First-principles data

- monoclinic magnesium metagermanate (space group Cm), ε_[100] = +0.5%, uniaxial: DFT-r2SCAN (remark: doubtful) harmonic mean of the directional hole effective masses 4.066 m0
- PbGe3Si2N8 (space group Pm), -3.6% uniaxial strain along [010]: PBE+D3 (remark: doubtful) harmonic mean of the directional hole effective masses 1.558 m0
- cubic Hf4CoIr3Sb4 (space group P-43m), ε_[111] = +3%, uniaxial: DFT-r2SCAN harmonic mean of the directional hole effective masses 0.308 m0, strain energy 11.30 meV per atom, uniaxial stress (tension positive) 5.928 GPa
- tetragonal Pb2TiSnO6 (space group P4/mmm): mBJ (remark: doubtful) harmonic mean of the directional hole effective masses 0.609 m0
- rhombohedral Ti2Si3C5 (space group R3m): DFT-PBE harmonic mean of the directional hole effective masses 0.568 m0, Voigt–Reuss–Hill shear modulus 84.87 GPa, Hill Young's modulus E_H 220.9 GPa, elastic stiffness constant C11 360.1 GPa, elastic stiffness constant C12 103.4 GPa
- Sc3InN4 (space group P-43m), +1% biaxial strain in the (111) plane: rev-vdW-DF2 (remark: doubtful) harmonic mean of the directional hole effective masses 3.817 m0
- rhombohedral CsNaF2 (space group R-3m), +1% (0001) biaxial strain: DFT-PBE (remark: doubtful) harmonic mean of the directional hole effective masses 2.304 m0
- tetragonal GeSi3O8 (space group P-4m2): rev-vdW-DF2 (remark: doubtful) harmonic mean of the directional hole effective masses 1.760 m0
- monoclinic CdZnSeTe (space group Pm), -1% (001) biaxial strain: DFT-PBE harmonic mean of the directional hole effective masses 0.189 m0, strain energy 1.532 meV per atom, mean in-plane stress (negative in compression) -0.731 GPa
- orthorhombic Pb2HfTiO6 (space group Amm2): PBE+U harmonic mean of the directional hole effective masses 0.571 m0
- trigonal LiCuHBr (space group P3m1): optB88-vdW harmonic mean of the directional hole effective masses 0.695 m0
- orthorhombic GeZr2SiO8 (space group Cmm2): PBE+U harmonic mean of the directional hole effective masses 2.147 m0
- trigonal MgZn5O6 (space group P3m1): DFT-PBE (remark: doubtful: the differences between the cells may be largely numerical noise or rounding) harmonic mean of the directional hole effective masses 0.593 m0
- willemite-II silicon nitride, ε_[111] = +2.4%, uniaxial: RPBE (remark: doubtful) harmonic mean of the directional hole effective masses 1.352 m0
- rhombohedral InAlPAs (space group R3m), -1.5% (0001) biaxial strain: DFT-r2SCAN harmonic mean of the directional hole effective masses 0.215 m0
- orthorhombic Zr2TiSiO8 (space group Cmmm): optB88-vdW harmonic mean of the directional hole effective masses 1.968 m0